{"compound": "WN", "space_group": "P63/mmc", "system": "Bi substituting for W (site 1 of 2), 25% Bi", "method": "WC", "average DOS within approximately ±0.4 eV of the Fermi level [states/eV per atom]": 0.354}
{"compound": "fcc Al", "system": "neutral H at an interstitial site (H_{i}), cell size N_atoms = 27", "method": "PBE+D3", "remark": "doubtful", "average DOS within approximately ±0.4 eV of the Fermi level [states/eV per atom]": 0.412}
{"compound": "ordered Ga0.5Al0.5", "space_group": "R-3m, #166", "system": "In substitutional on Al (InAl), sublattice concentration 1/16", "method": "PBE", "remark": "doubtful", "average DOS within approximately ±0.4 eV of the Fermi level [states/eV per atom]": 0.402}
{"compound": "NaSn2", "space_group": "C2/m", "system": "Ge substituting for Sn (site 2 of 5), 1 in 16", "method": "PBEsol", "average DOS within approximately ±0.4 eV of the Fermi level [states/eV per atom]": 0.188}
{"compound": "RuO2", "space_group": "P42/mnm, #136", "system": "F substitutional on O (FO), doped with 6.25% fluorine", "method": "PBEsol", "average DOS within approximately ±0.4 eV of the Fermi level [states/eV per atom]": 0.619}
{"compound": "Pt6NiPdSi8", "space_group": "Cm, #8", "method": "revPBE", "average DOS within approximately ±0.4 eV of the Fermi level [states/eV per atom]": 0.253}
{"compound": "NbMoSSe3", "space_group": "P3m1, #156", "system": "neutral S-site vacancy (VS), cell size N_atoms = 24", "method": "GFN1-xTB (tight binding)", "remark": "doubtful: the average over energy may be far from the value at the Fermi level itself, and can even change the other way", "average DOS within approximately ±0.4 eV of the Fermi level [states/eV per atom]": 0.672}
{"compound": "Hf2TaNbN4", "space_group": "P3m1, #156", "method": "PBE", "average DOS within approximately ±0.4 eV of the Fermi level [states/eV per atom]": 0.272}
{"compound": "ordered Rb0.5K0.5Ba3", "space_group": "P-6m2, #187", "method": "PBEsol", "average DOS within approximately ±0.4 eV of the Fermi level [states/eV per atom]": 1.578, "shear modulus (VRH average) [GPa]": 3.24, "E_VRH [GPa]": 8.41, "highest Γ-point phonon frequency of the simulation cell [1/cm]": 90.59, "energy relative to the composition-weighted average of KBa3 and RbBa3 in their P63/mmc forms [meV atom⁻¹]": 0.352, "νH": 0.299}
{"compound": "Hf3W3C5", "space_group": "Cm", "system": "B substituting for C (site 3 of 3), 6.67% B", "method": "PBEsol", "average DOS within approximately ±0.4 eV of the Fermi level [states/eV per atom]": 0.335}
{"compound": "Hf3Si2", "space_group": "P4/mbm, #127", "system": "Zr substitutional on Hf (ZrHf) (6-fold site), doped with 8.33% zirconium", "method": "PBEsol", "average DOS within approximately ±0.4 eV of the Fermi level [states/eV per atom]": 0.668}
{"compound": "Fe5PtNi4", "space_group": "Pmmm", "system": "Co substituting for Ni (next to 8 Fe, 3 Ni and 1 Pt), 25% Co", "method": "PBE", "average DOS within approximately ±0.4 eV of the Fermi level [states/eV per atom]": 0.887, "DOS spin polarization near EF [%]": -46.16, "net μ_spin per cell [μB]": 17.21, "maximum site-projected spin moment [μB]": 2.759}
{"compound": "IrPt", "space_group": "Pmmn, #59", "system": "Au substitutional on Pt (AuPt), sublattice concentration 1/16", "method": "PBEsol", "average DOS within approximately ±0.4 eV of the Fermi level [states/eV per atom]": 1.162}
{"compound": "Fe3Pt3Pd2Ni4", "space_group": "Pmm2", "system": "Mn substituting for Ni (site 4 of 4), 12.5% Mn", "method": "PBE", "average DOS within approximately ±0.4 eV of the Fermi level [states/eV per atom]": 0.987, "DOS spin polarization near EF [%]": -47.78, "net μ_spin per cell [μB]": 30.31, "maximum site-projected spin moment [μB]": 3.483}
{"compound": "Hf2ZrTiSi4", "space_group": "Pm, #6", "system": "Y substitutional on Hf (YHf) (site 2 of 2), +4.5% biaxial strain in the (001) plane (indexed on the ordered cell), 25% Y doping", "method": "PBE", "average DOS within approximately ±0.4 eV of the Fermi level [states/eV per atom]": 0.374}
{"compound": "CdGeN2", "space_group": "P3m1", "system": "C substituting for N (next to 1 Ge), 5.56% C", "method": "PBE+rVV10L", "average DOS within approximately ±0.4 eV of the Fermi level [states/eV per atom]": 0.162}